DFT-HSE06 predicts that OSb$_2$Sr$_4$ (space group I4mm, tetragonal) (+2.4% biaxial strain in (001), no Poisson relaxation) has a calculated electronic band gap of 1.6 eV.
DD-r²SCANH gives S$_2$Se$_4$Sn$_3$ (space group Cm, monoclinic) ((001) biaxial strain, ε = +1.5%) a calculated electronic band gap of 1.7 eV.
DFT-HSE06 gives InAl2P3 (space group I-4m2) (+3% uniaxial strain along [001], other dimensions held) a calculated electronic band gap of 2.2 eV.
DFT-r2SCAN gives SSe$_3$Sn$_5$Te (space group R3m, rhombohedral) (+1.5% strain along [0001], no Poisson relaxation) (remark: doubtful: a control may not isolate what it is meant to, or may not be quite as described) a calculated electronic band gap of 0.3 eV.